Computed values

PtSTe (P3m1); PBE+D3(BJ); density of states within about 0.4 eV of the Fermi energy: 0.274 states/eV per atom
trigonal ordered W<sub>0.75</sub>Mo<sub>0.25</sub>B<sub>2</sub> (P3m1, No. 156); DFT-PBE (remark: doubtful: the average over energy may be far from the value at the Fermi level itself, and can even change the other way); density of states within about 0.4 eV of the Fermi energy: 0.273 states/eV per atom